| formula | symmetry | system | functional | remark | result | measured |
|---|---|---|---|---|---|---|
| Ti5Fe4Rh | P4/mmm | - | SevenNet-0 (machine-learned potential) | - | formation energy per atom -0.54 eV atom⁻¹ | - |
| Co5PtAl6 | Cmmm | neutral Al-on-Co antisite defect (site 3 of 3), vs. pure elements, 36 atoms/cell | r2SCAN | doubtful | formation energy E_f 0.95 eV | - |
| Ti2Pd2Sn | R-3m | - | r2SCAN | - | electronic density of states near the Fermi level (within about 0.2 eV) 0.500 states/eV per atom; electron spin polarization in an energy window around E_F 66.78 %; largest local magnetic moment (spin contribution) 0.907 μ_B | - |
| chalcopyrite CuGaTe2 | I-42d | Pb substituting for Ga, 1 in 8 | LDA | doubtful: it includes the strain energy of another functional's geometry | substitution energy 1.22 eV | - |
| AgZn2GaS4 | - | (100) film, about 11 Å thick ({110} on the underlying tetragonal axes) | r2SCAN | - | ionization energy 6.37 eV | - |
| BaSr2Cu | R-3m | (11-20) surface, 6.5 Å film | PBEsol | - | WF 2.61 eV | - |
| Au2Ag (001) | I4/mmm | 6.1-Å-thick slab | PBEsol | - | electronic density of states near the Fermi level (within about 0.2 eV) 0.311 states/eV per atom | - |
| V2Co3NiSi6 | R3m | neutral V-on-Si antisite (site 6 of 6), 36-atom cell | r2SCAN | - | mean outward relaxation of the nearest neighbours around the defect 0.011 angstrom; maximum atomic displacement in the host lattice 0.079 angstrom | - |
| Tl3SCl | C2/m | neutral Cl monovacancy, vs. pure elements, 30 atoms/cell | rVV10 | - | formation energy E_f 2.89 eV | - |
| MnCo2Ge | Fm-3m | Sn substituting for Mn, 1 in 8 | r2SCAN | - | substitution energy 2.36 eV | - |
| ScInSe2 | R-3m | (11-20) surface, 9.6 Å film | PBEsol | - | ionization energy 3.96 eV | - |
| Nb2MoAl | Ama2 | - | PBEsol | - | electronic density of states near the Fermi level (within about 0.4 eV) 1.087 states/eV per atom | - |
| Mn2Hf2ZrS8 | C2 | - | PBEsol+DMFT | - | largest paramagnetic-state d-shell local moment at long times 4.756 μ_B; largest instantaneous d-shell moment m_inst 4.782 μ_B | - |
| Ti6Sn2O | Fm-3m | (111) surface, 9.5 Å film | HSE06 | - | theoretical bandgap 0.00 eV | - |
| YAlO3 | Pnma | Ba substituting for Y, 1 in 8 | r2SCAN | - | total spin magnetic moment of the cell 1 μ_B; largest local magnetic moment (spin contribution) 0.188 μ_B | - |
| iron chromium sulfide (FeCr2S4) | C2/m | - | r2SCAN-L | doubtful: it includes the strain energy of another functional's geometry | formation energy per atom -0.59 eV atom⁻¹ | FeCr2S4 (daubreelite, Fd-3m): formation enthalpy -0.8392 eV/atom (298.15 K) |
| CoPtCu | I4mm | (100) surface, 6.7 Å film | LDA | - | magnetic moment per atom 0.67 μB/atom | - |
| PdGa3Sn | P21/m | - | MS1 | doubtful: it includes the strain energy of another functional's geometry | formation energy per atom -0.28 eV atom⁻¹ | - |
| CsNaZnS2 | C2/c | - | PET-OMAD-S (machine-learned potential) | without LO-TO splitting | top zone-centre optical mode 317 cm-1 | - |
| CdZn4Se3Te2 | C2 | - | HSE06 | - | volume per atom 26.5 Å³ per atom | - |
| Ca3Pt4Ga2 (110) | C2/m | 7.8-Å-thick slab | LDA | - | theoretical bandgap 0.00 eV | - |
| In2Al4P5Sb | P3m1 | neutral In self-interstitial, periodic cell with 36 atoms | HSE06 | - | theoretical largest energy gap near the Fermi level 1.031 eV; theoretical electronic gap between occupied and empty levels 0.000 eV | - |
| MgZrAl (10-10) | P-62m | 20.4-Å-thick slab | HSE06 | - | WF 3.94 eV | - |
| Ta4Si3 | I4/mmm | - | mBEEF | - | electronic density of states near the Fermi level (within about 0.4 eV) 0.510 states/eV per atom | - |
| Rb2Zn3O4 | C2/c | neutral Zn monovacancy (site 1 of 2), periodic cell with 36 atoms | r2SCAN+D3(BJ) | - | total spin magnetic moment of the cell 1.97 μ_B; largest local magnetic moment (spin contribution) 0.209 μ_B | - |
| Au2AgZn | R-3m | (10-10) surface, 8.4 Å film | PBEsol | doubtful: the cells may differ in a second way, such as a distortion that only some of them made, so their differences needn't come from the stated change | WF 4.68 eV | - |
| KPO2H2 | C2/c | neutral O monovacancy, vs. pure elements, 24 atoms/cell | r2SCAN+D3(BJ)-ATM | - | formation energy E_f 4.33 eV | - |
| CaRuGa2 (100) | Pnma | 3.7-Å-thick slab | r2SCAN | - | electronic density of states near the Fermi level (within about 0.2 eV) 0.758 states/eV per atom | - |
| infinite-layer SrCuO2 | - | F at the O position, 1 in every 16 substituted | PBEsol | - | substitution energy -1.51 eV | - |
| perovskite strontium hafnium sulfide (100) | - | 3.5-Å-thick slab | r2SCAN+D3(BJ)+SOC | - | E_vac − E_CBM 4.51 eV | - |
| wurtzite MgS | P63mc | (11-20) surface, 6.0 Å film | HSEsol | - | E_vac − E_CBM 2.65 eV | - |
| gamma-indium monoselenide | - | Ta at the Se position (site 2 of 2), 1 in every 14 substituted | r2SCAN+D3(BJ) | - | total spin magnetic moment of the cell 1 μ_B; largest local magnetic moment (spin contribution) 0.504 μ_B | - |